Computed values

molybdenum (Mo), Si on a lattice site (Si_{Mo}), 1/32 substitution by OFR2 (remark: doubtful: it includes the strain energy of another functional's geometry) -> substitution energy E_sub -0.52 eV
ZnInF5 (C2/c), neutral In vacancy, 28-atom cell by r2SCAN+D3(BJ) -> calculated largest E_g near the Fermi energy 4.185 eV, calculated energy gap between occupied and unoccupied states 0.000 eV